DFT results

Q: What does r2SCAN+rVV10 give for a (105)-oriented tetragonal AgCu₂GeTe₄ surface (I-42m, #121)?
A: The specific surface energy is 0.6 J m-2.

Task: estimate the r2SCAN result for a (104)-oriented tetragonal Ge₂Mn₂Th surface (I4/mmm, #139).
Answer: specific surface energy 1.4 J m-2

Q: What does r2SCAN give for a (011)-oriented orthorhombic PbPd₄Sb₃ surface (Imm2, #44)?
A: The specific surface energy is 0.8 J m-2.

Q: What does r2SCAN give for the (001) surface of BaW2O6 (C2/m)?
A: The specific surface energy is 0.8 J m-2.

Q: What does r2SCAN give for a (11-20)-oriented hexagonal InPrRh surface (P-62m, #189)?
A: The specific surface energy is 1.2 J m-2.

Q: What does r2SCAN give for a (10-17)-oriented rhombohedral InNaS₂ surface (R-3m, #166)?
A: The specific surface energy is 0.4 J m-2.

Q: What does r2SCAN give for a (10-10)-oriented hexagonal CuLa₅Pb₃ surface (P6₃/mcm, #193)?
A: The specific surface energy is 0.8 J m-2.

Task: estimate the r2SCAN+rVV10 result for a (111)-oriented tetragonal Ge₂LaPt₂ surface.
Answer: specific surface energy 1.4 J m-2

Q: What does r2SCAN give for a (110)-oriented tetragonal GeTa₃ surface (I-4, #82)?
A: The specific surface energy is 2.2 J m-2.

Task: estimate the r2SCAN result for a (131)-oriented orthorhombic Fe₁₃Ni₃ surface (Amm2, #38).
Answer: specific surface energy 2.6 J m-2

Task: estimate the r2SCAN result for the (10-10) surface of hexagonal Tb(OH)3 (P63/m).
Answer: specific surface energy 0.4 J m-2

Task: estimate the r2SCAN result for the (110) surface of Nb4Zn2C (Fd-3m).
Answer: specific surface energy 2.4 J m-2